formula	symmetry	case	theory	remark	result
TiCu$_{2}$Al	P4mm	neutral point defect Va$_{Ti}$ (site 3 of 3), 48-atom simulation cell	r²SCAN+D3(BJ)	-	density of states within about 0.4 eV of the Fermi level 0.521 states/eV per atom
PdNiGe	P4/nmm	point defect As$_{Pd}$, 1/8 substitution	PBEsol	-	density of states within about 0.4 eV of the Fermi level 0.357 states/eV per atom
Ni$_{4}$Au$_{2}$Sn$_{7}$	C2/m	-	HSE06	-	density of states within about 0.4 eV of the Fermi level 0.284 states/eV per atom
Ti$_{5}$TaCo$_{6}$	Cmmm	-	PBEsol	-	density of states within about 0.4 eV of the Fermi level 1.189 states/eV per atom; spin polarisation near the Fermi level 9.25 %; shear modulus (Hill average) 49.06 GPa; Young's modulus (Hill average) 135.2 GPa; largest spin moment on one atom 0.834 μB; Poisson's ratio (Hill average) 0.378
Ti$_{3}$VTe$_{8}$	R-3m	-	r²SCAN+D3(BJ)	-	density of states within about 0.4 eV of the Fermi level 0.478 states/eV per atom; spin polarisation near the Fermi level 36.06 %; largest spin moment on one atom 1.787 μB
InSb	Cmcm	point defect Ga$_{In}$ (site 1 of 2), x_Ga = 8.33%	LDA	doubtful: the k-mesh, or the interpolation on it, may be too coarse	density of states within about 0.4 eV of the Fermi level 0.382 states/eV per atom
Zn$_{3}$GaO$_{4}$	I-42m	neutral point defect H$_{i}$, 32-atom simulation cell	r²SCAN+D4	-	density of states within about 0.4 eV of the Fermi level 0.089 states/eV per atom
MAX-phase Ti$_{2}$AlN	-	-	PBEsol	-	density of states within about 0.4 eV of the Fermi level 0.441 states/eV per atom
Mg$_{3}$Sc$_{3}$CuGe$_{2}$	P31m	point defect Pb$_{Ge}$, 1/6 substitution	r2SCAN	-	density of states within about 0.4 eV of the Fermi level 0.435 states/eV per atom
Sc$_{3}$TiN$_{4}$	Pm-3m	-	PBEsol	-	density of states within about 0.4 eV of the Fermi level 0.168 states/eV per atom; shear modulus (Hill average) 183.3 GPa; Young's modulus (Hill average) 436.0 GPa; elastic constant C11 487.4 GPa; elastic constant C12 107.1 GPa; elastic constant C44 178.9 GPa
Zr$_{5}$TiBSb$_{2}$	Amm2	-	vdW-DF-C09	-	density of states within about 0.4 eV of the Fermi level 0.532 states/eV per atom
La$_{3}$Au$_{8}$Al$_{3}$	P-1	-	PBEsol	-	density of states within about 0.4 eV of the Fermi level 0.513 states/eV per atom